DFT results

When orthorhombic Al4 B3 P7 (Imm2, no. 44) (same cell size and shape as Al4B3As7) is calculated with GGA-PBEsol (remark: doubtful), the electron effective mass is 0.34 m_0.
We ran rMS-RPBEl on monoclinic Ba3Sr2CaO6 (barium strontium calcium oxide) (C2, no. 5) (remark: doubtful) and found that its electron effective mass is 0.55 m_0.
We ran r²SCAN on trigonal Cl6 Cs1 Hg1 Sb1 (P312, no. 149) and found that its electron effective mass is 1.34 m_0.
When triclinic Ti2PdS6 (titanium palladium sulfide) (P-1, no. 2) is calculated with MS-B86bl, the electron effective mass is 0.32 m_0.
We ran LDA on triclinic C16H10HgN4O2 (P-1, no. 2) and found that its electron effective mass is 1.11 m_0.
When triclinic C18H12N4 (P-1, no. 2) is calculated with r²SCAN+rVV10, the electron effective mass is 1.28 m_0.
When Ta2SnO6 (C2/m) is calculated with TM, the electron effective mass is 0.96 m_0.
When tetragonal Ga1 O3 Sb1 (P4mm, no. 99) is calculated with LDA, the electron effective mass is 0.35 m_0.
We ran r²SCAN on orthorhombic BaPbTi2O6 (barium lead titanium oxide) (Pmm2, no. 25) (same cell size and shape as BaPbSn2O6) (remark: doubtful) and found that its electron effective mass is 0.89 m_0.
We ran r²SCAN on Ca2Cu2ZnO2S2 (I4/mmm) and found that its electron effective mass is 0.26 m_0.
We ran HSE on orthorhombic BaAgLiSe2 (barium silver lithium selenide) (Cmme, no. 67) and found that its electron effective mass is 0.21 m_0.
When orthorhombic La2 O5 Se1 (Aem2, no. 39) is calculated with r²SCAN+rVV10 (remark: doubtful), the electron effective mass is 2.85 m_0.